First-principles data

Task: estimate the r2SCAN molecular dynamics result for one impact of a neutral 6.8 eV Xe atom on pristine platinum (111) surface (target at 0 K, bombarded at 30° to the normal, line of incidence 1.18 and 1.58 Å from two Pt atoms in the top surface plane, depth zero at the highest host atom, negative on the vacuum side) (remark: one trajectory, not a mean).
Answer: E_k(slab) after 1.3 fs 0.00 eV, E_k(slab) after 24 fs 0.00 eV, E_k(slab) after 44.4 fs 0.00 eV, E_k(slab) after 65.1 fs 0.01 eV, E_k(slab) after 88.1 fs 0.37 eV and E_k(slab) after 93.9 fs 0.83 eV

Task: estimate the transition-state theory on rev-vdW-DF2//r2SCAN+rVV10 result for the reaction [C6H6N]* + Ru(tmm)(CO)3 → [C6H6N]Ru(tmm)(CO)2* + CO (Ru(tmm)(CO)3 = tricarbonyl(trimethylenemethane)ruthenium) at a full inhibitor layer of aniline (bound by aniline + OH* → C6H6N* + H2O; 4.2 per nm²), less one molecule per cell, on amorphous HfO2 with 6.7 OH per nm² (1.19 nm² cell, gas at 10 Pa) (remark: not checked against measurements; from a constrained structure, not a true saddle; one patch of a glass that a learned potential made; with estimated vibrations).
Answer: log10 of the net turnover frequency in s⁻¹ at 150 °C, neglecting competing reactions -25.9, log10 of the net turnover frequency in s⁻¹ at 250 °C, neglecting competing reactions -21.0 and log10 of the net turnover frequency in s⁻¹ at 350 °C, neglecting competing reactions -17.7